Relaxed structures from a DFT study of Be on Si's site next to interstitial O in SiC (P63mc); 4H polytype

They can include metastable forms, forms that only their symmetry keeps from distorting, and reference structures, such as a clean host or a free molecule. Many lattices were held, and may come from another functional. Learned potentials proposed many of the starting structures, and made any amorphous part.

A supercell with the defect (1 Be, 48 C, 1 O and 47 Si atoms, charge -1, net moment 1 μB), relaxed in r2SCAN:
97
Lattice="9.2337 5.3311 0 -9.2337 5.3311 0 0 5.3311 10.0772" pbc="T T T"
Si 1.564 2.68 0.005
Si -6.112 5.321 0.001
Si 0.015 5.379 0.003
Si -1.481 2.822 0.104
Si -9.068 5.303 0.108
C 6.181 5.345 1.847
C 1.549 2.67 1.897
C -6.142 5.331 1.892
C -3.07 5.336 1.89
C 0.01 5.349 1.898
C 3.084 5.33 1.882
C -4.615 8.001 1.878
C -1.535 8.007 1.882
C 1.551 8.002 1.893
C 4.626 7.986 1.877
C -1.518 2.714 1.962
C 0.057 10.653 1.966
Si 0.02 1.786 2.548
Si -4.613 4.427 2.495
Si 1.552 4.451 2.518
Si 4.659 4.466 2.482
Si -6.14 7.113 2.519
Si -3.077 7.123 2.502
Si 0.004 7.125 2.515
Si 3.089 7.099 2.511
Si 6.167 7.082 2.493
Si -1.555 9.795 2.492
Si -1.527 4.474 2.55
Si 1.573 9.763 2.56
C 1.535 4.437 4.417
C -1.543 4.454 4.426
C -6.158 7.103 4.418
C -3.085 7.107 4.395
C -0.001 7.111 4.413
C 3.071 7.096 4.409
C 6.157 7.108 4.411
C -4.618 9.773 4.401
C -1.54 9.773 4.41
C 1.544 9.76 4.439
C 4.589 9.751 4.372
C 0.002 12.437 4.434
Si -3.127 5.312 4.972
Si 0.001 5.333 5.031
Si 3.079 5.324 5.035
Si -7.696 7.994 5.049
Si -4.618 8.002 5.033
Si -1.546 8.003 5.018
Si 1.54 7.987 5.049
Si 4.61 7.984 5.027
Si 7.688 7.998 5.043
Si -3.081 10.662 5.031
Si -0.005 10.654 5.044
Si 3.074 10.654 5.041
C 6.056 10.609 6.803
C -0.027 5.334 6.932
C -4.623 7.992 6.922
C -1.554 7.971 6.927
C 1.524 7.984 6.938
C 4.591 7.976 6.909
C -0.018 10.65 6.931
C -6.175 10.652 6.925
C -3.085 10.651 6.927
C 3.051 10.651 6.917
C -1.548 13.327 6.927
C 1.527 13.328 6.935
Si -1.657 6.154 7.325
Si 1.526 6.217 7.575
Si -6.16 8.879 7.565
Si -3.086 8.872 7.565
Si -0.011 8.874 7.573
Si 3.068 8.879 7.558
Si 6.121 8.864 7.565
Si -4.63 11.539 7.557
Si 1.523 11.546 7.562
Si 4.582 11.537 7.568
Si -1.55 11.552 7.564
Si -0.018 14.22 7.569
O 7.127 11.22 8.912
C 6.12 8.83 9.42
C 3.079 8.887 9.448
C 4.551 11.55 9.421
C 1.615 6.228 9.467
C -6.142 8.888 9.457
C -3.058 8.875 9.463
C 0.044 8.95 9.469
C -4.606 11.532 9.45
C -1.531 11.562 9.457
C 1.53 11.572 9.453
C 0 14.242 9.466
C -1.186 6.423 9.762
Be 5.928 10.531 10.022
Si 4.632 7.994 10.056
Si -3.067 10.669 10.071
Si 3.085 10.678 10.058
Si 1.552 13.335 10.074
Si 4.628 13.269 10.06
Si -1.581 13.366 10.061

A supercell with the defect (1 Be, 48 C, 1 O and 47 Si atoms, charge -1, net moment 1 μB), relaxed in HSE06:
97
Lattice="9.2337 5.3311 0 -9.2337 5.3311 0 0 5.3311 10.0772" pbc="T T T"
Si 1.564 2.68 0.004
Si -6.111 5.322 0
Si 0.015 5.379 0.003
Si -1.481 2.822 0.103
Si -9.068 5.303 0.107
C 6.181 5.345 1.847
C 1.549 2.67 1.898
C -6.143 5.331 1.892
C -3.07 5.336 1.89
C 0.01 5.349 1.899
C 3.084 5.33 1.882
C -4.615 8.001 1.879
C -1.534 8.006 1.883
C 1.551 8.001 1.894
C 4.626 7.986 1.877
C -1.518 2.714 1.962
C 0.056 10.653 1.966
Si 0.019 1.785 2.548
Si -4.613 4.427 2.495
Si 1.552 4.45 2.519
Si 4.659 4.466 2.481
Si -6.14 7.113 2.519
Si -3.077 7.123 2.502
Si 0.004 7.125 2.515
Si 3.089 7.099 2.511
Si 6.167 7.083 2.494
Si -1.555 9.794 2.493
Si -1.527 4.474 2.55
Si 1.573 9.763 2.56
C 1.535 4.437 4.417
C -1.542 4.454 4.426
C -6.158 7.103 4.418
C -3.085 7.107 4.396
C -0.001 7.11 4.414
C 3.071 7.096 4.409
C 6.156 7.108 4.41
C -4.618 9.772 4.401
C -1.54 9.772 4.41
C 1.544 9.76 4.44
C 4.589 9.751 4.372
C 0.002 12.437 4.434
Si -3.127 5.312 4.971
Si 0.001 5.333 5.031
Si 3.079 5.323 5.035
Si -7.696 7.994 5.049
Si -4.618 8.002 5.033
Si -1.546 8.002 5.018
Si 1.54 7.987 5.05
Si 4.61 7.984 5.027
Si 7.688 7.998 5.042
Si -3.081 10.662 5.03
Si -0.005 10.654 5.044
Si 3.074 10.654 5.04
C 6.056 10.609 6.804
C -0.027 5.333 6.933
C -4.623 7.992 6.922
C -1.555 7.972 6.927
C 1.524 7.984 6.939
C 4.591 7.976 6.909
C -0.018 10.65 6.931
C -6.175 10.652 6.925
C -3.085 10.652 6.927
C 3.052 10.651 6.917
C -1.548 13.327 6.928
C 1.527 13.328 6.936
Si -1.657 6.153 7.325
Si 1.526 6.216 7.576
Si -6.16 8.879 7.565
Si -3.086 8.873 7.564
Si -0.011 8.875 7.574
Si 3.068 8.879 7.559
Si 6.121 8.865 7.565
Si -4.629 11.54 7.557
Si 1.523 11.546 7.562
Si 4.582 11.537 7.568
Si -1.55 11.552 7.564
Si -0.018 14.219 7.569
O 7.129 11.221 8.914
C 6.12 8.83 9.42
C 3.079 8.887 9.449
C 4.551 11.551 9.421
C 1.615 6.228 9.467
C -6.142 8.889 9.457
C -3.058 8.876 9.463
C 0.044 8.951 9.469
C -4.606 11.533 9.45
C -1.53 11.562 9.457
C 1.531 11.572 9.453
C 0.001 14.241 9.467
C -1.189 6.421 9.755
Be 5.928 10.531 10.023
Si 4.631 7.994 10.055
Si -3.067 10.67 10.071
Si 3.085 10.677 10.057
Si 1.553 13.335 10.074
Si 4.628 13.27 10.06
Si -1.581 13.365 10.061

A supercell with the defect (1 Be, 48 C, 1 O and 47 Si atoms, charge -1, net moment 1 μB), relaxed in PBEsol:
97
Lattice="9.2337 5.3311 0 -9.2337 5.3311 0 0 5.3311 10.0772" pbc="T T T"
Si 1.563 2.679 0.005
Si -6.111 5.321 0.001
Si 0.015 5.38 0.004
Si -1.484 2.822 0.102
Si -9.07 5.301 0.106
C 6.184 5.346 1.838
C 1.549 2.67 1.898
C -6.142 5.332 1.892
C -3.07 5.336 1.89
C 0.011 5.349 1.899
C 3.084 5.329 1.882
C -4.615 8.002 1.879
C -1.533 8.007 1.882
C 1.552 8.002 1.893
C 4.627 7.986 1.876
C -1.518 2.714 1.964
C 0.057 10.653 1.968
Si 0.019 1.785 2.548
Si -4.613 4.427 2.493
Si 1.553 4.45 2.519
Si 4.66 4.466 2.479
Si -6.14 7.113 2.52
Si -3.076 7.124 2.502
Si 0.005 7.126 2.516
Si 3.09 7.099 2.511
Si 6.168 7.084 2.492
Si -1.553 9.795 2.492
Si -1.526 4.476 2.551
Si 1.575 9.762 2.561
C 1.536 4.437 4.417
C -1.542 4.455 4.427
C -6.157 7.103 4.418
C -3.084 7.107 4.395
C 0 7.111 4.414
C 3.071 7.096 4.408
C 6.157 7.108 4.408
C 4.587 9.75 4.37
C -4.617 9.773 4.398
C -1.54 9.773 4.408
C 1.544 9.76 4.441
C 0.002 12.437 4.434
Si -3.127 5.312 4.968
Si 0.002 5.334 5.032
Si 3.08 5.323 5.035
Si -7.695 7.994 5.05
Si -4.618 8.002 5.033
Si -1.545 8.003 5.019
Si 4.61 7.985 5.027
Si 7.688 7.999 5.042
Si -3.081 10.662 5.03
Si -0.005 10.654 5.044
Si 3.075 10.655 5.041
Si 1.541 7.987 5.051
C 6.053 10.607 6.802
C -0.025 5.333 6.935
C -4.623 7.991 6.921
C -1.554 7.973 6.928
C 1.524 7.984 6.939
C 4.591 7.976 6.909
C -0.018 10.649 6.931
C -6.175 10.652 6.925
C -3.086 10.652 6.926
C 3.052 10.651 6.918
C -1.55 13.327 6.928
C 1.526 13.327 6.936
Si -1.655 6.155 7.32
Si 1.525 6.217 7.577
Si -6.16 8.878 7.565
Si -3.087 8.874 7.564
Si -0.011 8.874 7.575
Si 3.068 8.879 7.559
Si 6.12 8.866 7.566
Si -4.63 11.54 7.557
Si 1.522 11.545 7.562
Si 4.583 11.537 7.569
Si -1.551 11.552 7.564
Si -0.018 14.219 7.569
O 7.112 11.211 8.916
C 6.121 8.835 9.423
C 3.079 8.887 9.449
C -4.605 11.534 9.45
C 4.556 11.548 9.425
C 1.615 6.229 9.467
C -6.141 8.888 9.457
C -3.06 8.877 9.462
C 0.045 8.951 9.469
C -1.53 11.564 9.458
C 1.532 11.572 9.453
C 0 14.239 9.466
C -1.197 6.416 9.756
Be 5.931 10.532 10.028
Si 4.63 7.994 10.056
Si -3.066 10.669 10.071
Si 3.085 10.676 10.059
Si 1.553 13.335 10.074
Si 4.629 13.27 10.06
Si -1.58 13.366 10.061

A supercell with the defect (1 Be, 48 C, 1 O and 47 Si atoms, charge -1, net moment 1 μB), relaxed in RPBE:
97
Lattice="9.2337 5.3311 0 -9.2337 5.3311 0 0 5.3311 10.0772" pbc="T T T"
Si 1.563 2.679 0.004
Si -6.11 5.32 0.001
Si 0.015 5.381 0.003
Si -1.482 2.826 0.103
Si -9.065 5.3 0.107
C 6.182 5.345 1.835
C 1.548 2.67 1.897
C -6.143 5.331 1.892
C -3.07 5.336 1.89
C 0.011 5.349 1.899
C 3.084 5.329 1.882
C -4.616 8.001 1.879
C -1.534 8.007 1.882
C 1.552 8.001 1.893
C 4.626 7.986 1.876
C -1.519 2.714 1.965
C 0.056 10.653 1.969
Si 0.019 1.785 2.548
Si -4.613 4.426 2.494
Si 1.552 4.45 2.519
Si 4.66 4.466 2.48
Si -6.141 7.113 2.52
Si -3.077 7.124 2.502
Si 0.005 7.126 2.516
Si 3.09 7.098 2.51
Si 6.167 7.082 2.492
Si -1.555 9.795 2.491
Si -1.526 4.476 2.551
Si 1.575 9.762 2.561
C 1.536 4.437 4.417
C -1.542 4.455 4.427
C -6.157 7.103 4.418
C -3.085 7.107 4.395
C 0 7.111 4.413
C 3.071 7.096 4.408
C 6.157 7.108 4.408
C 4.587 9.75 4.37
C -4.618 9.773 4.399
C -1.54 9.773 4.407
C 1.544 9.76 4.441
C 0.002 12.437 4.434
Si -3.127 5.312 4.967
Si 0.002 5.334 5.032
Si 3.079 5.323 5.035
Si -7.696 7.994 5.05
Si -4.618 8.002 5.033
Si -1.546 8.003 5.018
Si 4.61 7.984 5.026
Si 7.688 7.999 5.042
Si -3.081 10.662 5.03
Si -0.005 10.654 5.044
Si 3.075 10.654 5.041
Si 1.54 7.987 5.051
C 6.052 10.607 6.801
C -0.025 5.333 6.934
C -4.623 7.991 6.922
C -1.554 7.974 6.927
C 1.524 7.984 6.939
C 4.59 7.976 6.909
C -0.019 10.649 6.931
C -6.175 10.651 6.925
C -3.085 10.651 6.926
C 3.051 10.651 6.918
C -1.55 13.327 6.928
C 1.526 13.327 6.936
Si -1.655 6.155 7.319
Si 1.526 6.216 7.576
Si -6.16 8.878 7.565
Si -3.087 8.873 7.564
Si -0.011 8.874 7.574
Si 3.067 8.879 7.559
Si 6.12 8.866 7.567
Si -4.63 11.539 7.557
Si 1.522 11.545 7.562
Si 4.583 11.537 7.57
Si -1.551 11.552 7.564
Si -0.018 14.219 7.569
O 7.115 11.213 8.918
C 6.12 8.835 9.424
C 3.079 8.887 9.449
C -4.605 11.533 9.45
C 4.556 11.547 9.426
C 1.617 6.229 9.466
C -6.141 8.888 9.457
C -3.06 8.876 9.462
C 0.047 8.953 9.468
C -1.53 11.564 9.457
C 1.532 11.573 9.453
C 0 14.24 9.466
C -1.184 6.424 9.756
Be 5.923 10.528 10.036
Si 4.63 7.993 10.056
Si -3.066 10.669 10.07
Si 3.084 10.676 10.058
Si 1.553 13.336 10.074
Si 4.628 13.269 10.06
Si -1.581 13.366 10.061
